Computed values

| compound | symmetry | system | functional | remark | result |
|---|---|---|---|---|---|
| fluoborite (Mg3(BO3)F3) | - | Va_O | DD-RSH-CAM | further charges may be stable | (2+/+) thermodynamic transition level above the valence band edge 5.63 eV; (2+/+) thermodynamic transition level below the conduction band edge 5.10 eV; (+/0) thermodynamic transition level above the valence band edge 6.12 eV; (+/0) thermodynamic transition level below the conduction band edge 4.60 eV; (0/-) thermodynamic transition level above the valence band edge 9.17 eV; (0/-) thermodynamic transition level below the conduction band edge 1.56 eV |
| Ba2In2O5 | Ima2 | In on Ba's site | DD-RSH-CAM | further charges may be stable | (+/-) thermodynamic transition level above the valence band edge 3.00 eV; (+/-) thermodynamic transition level below the conduction band edge 0.27 eV |
| praseodymium borate (PrBO3) | Pnma | Va_B | r2SCAN with HSE06 band edges | 4f levels left out | (2-/3-) thermodynamic transition level above the valence band edge 2.94 eV; (2-/3-) thermodynamic transition level below the conduction band edge 3.40 eV |
| CdInPS | R3m | Li_Cd | DD-RSH-CAM | further charges may be stable | (0/-) thermodynamic transition level above the valence band edge 0.29 eV; (0/-) thermodynamic transition level below the conduction band edge 1.50 eV |
| α-quartz GeO2 | P3121 | O vacancy | PBE0 | - | (2+/0) thermodynamic transition level above the valence band edge 2.90 eV |
| Sr3W2O9 | C2/c | Cl_O, site 8f at 0.16 0.01 0.41 | r2SCAN with HSE06 band edges | further charges may be stable | (+/0) thermodynamic transition level above the valence band edge 3.47 eV; (+/0) thermodynamic transition level below the conduction band edge 0.83 eV |
| C4H7ClN2Na2O4S | Imma | Va_C | HSE06 hybrid DFT | - | (0/-) thermodynamic transition level above the valence band edge 1.60 eV; (0/-) thermodynamic transition level below the conduction band edge 2.25 eV; (-/2-) thermodynamic transition level above the valence band edge 3.10 eV; (-/2-) thermodynamic transition level below the conduction band edge 0.75 eV |
| Na5Nd4Si4O16F | I-4 | Zr_Nd | HSE06 hybrid DFT | 4f levels left out | (+/0) thermodynamic transition level above the valence band edge 5.22 eV; (+/0) thermodynamic transition level below the conduction band edge 1.10 eV |
| Ge4Se3S | P-1 | Va_S | DD-RSH-CAM | - | (2+/0) thermodynamic transition level above the valence band edge 0.52 eV; (2+/0) thermodynamic transition level below the conduction band edge 0.93 eV; (0/-) thermodynamic transition level above the valence band edge 0.91 eV; (0/-) thermodynamic transition level below the conduction band edge 0.54 eV; (-/2-) thermodynamic transition level above the valence band edge 0.98 eV; (-/2-) thermodynamic transition level below the conduction band edge 0.47 eV |
| perovskite YGaO3 | Pnma | Ga on Y's site | r2SCAN with HSE06 band edges | further charges may be stable | (+/0) thermodynamic transition level above the valence band edge 0.76 eV; (+/0) thermodynamic transition level below the conduction band edge 5.06 eV; (0/2-) thermodynamic transition level above the valence band edge 4.75 eV; (0/2-) thermodynamic transition level below the conduction band edge 1.07 eV |
| LaGaTe2 | P2_1/m | Va_Te, site 2e at 0.72 0.25 0.93 | r2SCAN+rVV10 with HSE06 band edges | - | (-/2-) thermodynamic transition level above the valence band edge 0.99 eV; (-/2-) thermodynamic transition level below the conduction band edge 0.53 eV; (2-/3-) thermodynamic transition level above the valence band edge 1.15 eV; (2-/3-) thermodynamic transition level below the conduction band edge 0.37 eV |
| CsAgHfTe3 | P2_1/m | F_Te, site 2e at 0.75 0.25 0.43 | r2SCAN+rVV10 with HSE06 band edges | further charges may be stable | (+/-) thermodynamic transition level above the valence band edge 0.69 eV; (+/-) thermodynamic transition level below the conduction band edge 0.09 eV |
| CuBeGaSe3 | Cm | N_Se, site 2a at 0.18 0 0.41 | DD-RSH-CAM | - | (0/-) thermodynamic transition level above the valence band edge 0.12 eV; (0/-) thermodynamic transition level below the conduction band edge 2.22 eV |
| Zn2TeSe | I-42d | Al_Zn | HSE06 hybrid DFT | - | (+/0) thermodynamic transition level above the valence band edge 2.27 eV; (+/0) thermodynamic transition level below the conduction band edge 0.02 eV |
| Ag2HgGeTe2S2 | C2 | H_i | HSE06 hybrid DFT | - | (+/0) thermodynamic transition level above the valence band edge 0.86 eV; (+/0) thermodynamic transition level below the conduction band edge 0.00 eV |
| CaMg3(CO3)4 | R32 | Cl_O, site 9e at 0.86 0 0.5 | r2SCAN with HSE06 band edges | - | (+/0) thermodynamic transition level above the valence band edge 4.29 eV; (+/0) thermodynamic transition level below the conduction band edge 2.74 eV; (0/-) thermodynamic transition level above the valence band edge 4.57 eV; (0/-) thermodynamic transition level below the conduction band edge 2.46 eV |